Task: estimate the vdW-DF3-opt1 result for TiZr3 in Pm-3m.
Answer: density of states N(E) averaged over approximately EF ± 0.2 eV 1.538 states/eV per atom and Fermi-surface average of vF 4.034 10⁵ m/s

Q: What does HSEsol give for La2PdPt in Amm2?
A: The density of states N(E) averaged over approximately EF ± 0.2 eV is 0.631 states/eV per atom and the Fermi-surface average of vF is 5.665 10⁵ m/s.